Q: What does HSE06 hybrid DFT give for tetragonal MgSiAs2(101) on tetragonal ZnSnP2(101), lattice match 2 (remark: not checked against measurements)?
A: The valence offset (film less substrate) is -0.13 eV and the conduction offset (film less substrate) is -0.10 eV.